HSE06+BSE predicts that Sc2Sr3O5S [P4/mmm] ((001) in-plane biaxial strain of +2.25%, no out-of-plane cell relaxation) has a RI at 589 nm (incl. excitons) of 2.281.
hybrid DFT (HSE06) predicts that intermetallic CaMg5Bi4 [P-3m1] has a calculated band gap Eg of 0.51 eV.
r2SCAN+D3(BJ) predicts that GeHf2SiSb2 [P-4m2] has a calculated band gap Eg of 0.00 eV.
MACE-MPA-0 (machine-learned potential) gives Co4HfNbSi4 [Cmmm] (+2.4% uniaxial strain along [100], other dimensions held) an E(ε) − E(0) of 7.681 meV atom⁻¹ and a σ (uniaxial, tension positive) of 7.473 GPa.
HSE06@PBE gives CsLi3Br4 [Pm-3m] a calculated band gap Eg of 4.03 eV.
HSE12 gives In4GeS3 [I4/mmm] ([100] axis strained uniaxially by +1%) a cell volume per atom of 22.1 Å³/atom.
DFT (PBEsol) predicts that Rb2ZrClI5 [I4mm] (remark: doubtful) has a CBM effective mass of 0.97 m0.
hybrid DFT (HSE06) predicts that LaSrAsS [R3m] (+1.8% shear deformation between [11-20] and [0001]) has a calculated band gap Eg of 1.30 eV.
r2SCAN+rVV10 gives intermetallic FeRh2In [P4/mmm] ([100] axis strained uniaxially by -1.5%) a near-Fermi-level density of states (DOS, window half-width ≈ 0.2 eV) of 0.509 states/eV per atom, an avg. Fermi velocity vF of 3.709 10⁵ m/s, a degree of spin polarisation around EF of -37.00 %, a maximum site-projected spin moment of 3.469 μ_B, an E(ε) − E(0) of -0.197 meV atom⁻¹ and a σ (uniaxial, tension positive) of -0.827 GPa.
OFR2 predicts that NiAgIn4 [P4/mmm] has a near-Fermi-level density of states (DOS, window half-width ≈ 0.2 eV) of 0.364 states/eV per atom.
hybrid DFT (HSE06) gives Ba2NF [R-3m] (+2.4% biaxial strain in the (0001) plane, other dimensions held) a calculated band gap Eg of 1.91 eV.
DFT (PBEsol) predicts that NaCl-type CrC ((110)-plane biaxial strain: +1.6%) has a frequency of the lowest Γ-point optical mode (negative values denote imaginary frequencies) of 440.1 cm^-1.